DFT results

Compound; Space group; System; Theory; Lattice thermal conductivity in its best direction at 300 K by the Boltzmann equation in HSE06 [W/(m K)]; Mean lattice thermal conductivity with one isotope of each element at 300 K by the Boltzmann equation in HSE06 [W/(m K)]; Share of the heat-carrying phonons' scattering that is by four-phonon collisions at 300 K by the Boltzmann equation in HSE06 [%]; Free path beyond which half of the heat is carried at 300 K by the Boltzmann equation in HSE06 [nm]; Lattice thermal conductivity along a at 300 K by the Boltzmann equation in HSE06 [W/(m K)]; Lattice thermal conductivity along b at 300 K by the Boltzmann equation in HSE06 [W/(m K)]
In2TiO5; Pnma; temperature: 300; HSE06; 5.70; 4.97; 6.0; 46.1; 5.04; 5.70